Simulation summary

- defect chalcopyrite CdIn2Te4 in I-4: hybrid DFT (HSE06) theoretical minimum direct band gap 1.67 eV [measured: smallest direct gap 1.25 eV]
- MgSb2O6 in P-31m, (0001) surface: DFT (r2SCAN) surface energy 0.8 J/m2
- HfZrSb (hafnium zirconium antimonide) in Pnma, (210) facet: DFT (r2SCAN) work function φ 4.0 eV
- ordered Ga0.5Al0.5Bi in I-42d, (110) facet: r2SCAN+rVV10 surface energy 0.6 J/m2
- PrTiSbO6 in P312: DFT (r2SCAN) shear modulus 64 GPa, Young's modulus 168 GPa
- Ta3Ru5B2 in P4/mbm, temperature: 1600: PET-MAD corrected by r2SCAN, by classical dynamics mean linear thermal expansion coefficient from 300 to 1600 K by molecular dynamics with a DFT-corrected potential 7.8 ×10⁻⁶ K⁻¹
- Mg2Rh intermetallic in I4/mmm, (001) facet: DFT (r2SCAN) surface energy 0.6 J/m2
- NiRh3Zn4 in P4/mmm: DFT (r2SCAN) mean atomic volume 13 Å³ per atom